Simulation summary

According to r²SCAN+rVV10 with HSE06 band edges, Fm-3m SrO(100) on Pnma Ca2Sn(001) has a valence offset (film less substrate) of -4.24 eV and a conduction offset (film less substrate) of 0.151 eV. At the r²SCAN+rVV10 with HSE06 band edges level, Fm-3m MgO(100) on P-3m1 SrZn2As2(10-11) shows a valence offset (film less substrate) of -3.22 eV and a conduction offset (film less substrate) of 2.39 eV.